Calculated properties

An O atom (bonded to 1 In, 1 Ga and 1 Zn; 2.70 Å from the defect) at an O vacancy holding two H (charge +2; as one H on metal and a hydroxyl; the missing O was bonded to 2 Ga and 2 Zn; nearest metals Ga at 1.8 Å, Ga at 1.9 Å, Zn at 2.6 Å, Zn at 3.4 Å and Zn at 3.6 Å) in low-density non-crystalline InGaZnO4 (mass density 5.24 g/cm³) was studied in HSE06 on r2SCAN geometries (remark: such values missed their lab check; a learned potential made the glass; includes a lasting rearrangement of the glass), where its quadrupole coupling C_Q of ¹⁷O equals 5.38 MHz.

One impact of a neutral 42 eV Ar atom on graphite (0001) (incident at 90° to the surface plane, undeflected path 0.08 Å from one C and 1.36 Å from a second, both in the topmost layer, target temperature 0 K, depth increasing inward from the highest host atom) was studied in r2SCAN molecular dynamics (remark: one trajectory, not a mean), where its kinetic energy of the slab (at 50 fs) equals 12.89 eV, its kinetic energy of the slab (at 83 fs) equals 18.84 eV, its kinetic energy of the slab (at 96.4 fs) equals 13.99 eV, its kinetic energy of the slab (at 107.9 fs) equals 12.65 eV, its kinetic energy of the slab (at 118.8 fs) equals 15.28 eV and its kinetic energy of the slab (at 130.6 fs) equals 13.19 eV.

the 180° polarization domain wall on the (010) plane of orthorhombic HfO2 (space group No. 29, Pca2_1) (tetragonal pattern unchanged across the wall, polar layers lined up, nonpolar axes a and b strained by -3% and 0%, respectively) was studied in HSE06 on r2SCAN+rVV10 geometries (remark: not checked against measurements), where its calculated band gap (of a single domain, on the supercell's k-mesh) equals 6.07 eV, its calculated band gap (with the walls, on the supercell's k-mesh) equals 5.97 eV, its valence band edge relative to a single domain's equals 0.10 eV and its conduction band edge relative to a single domain's equals 0.00 eV.

Within r2SCAN on r2SCAN+rVV10 geometries, a C atom (bonded to H, O and 2 C) of intact adsorbed AlMe2(OiPr) on (2×1)-reconstructed Si(100) surface with one Si–OH and one Si–H per dimer, all Si–OH on the same side of the row (adsorbed at a surface density of 0.85 × 10¹⁴ per cm²) is found to have a Bader charge of C (ground state) of 0.57 e, a Bader charge of C (with the core hole, counting its charge) of -0.54 e and an adsorbate's gain of Bader electrons with the core hole (which overstates the charge transfer) of 0.09.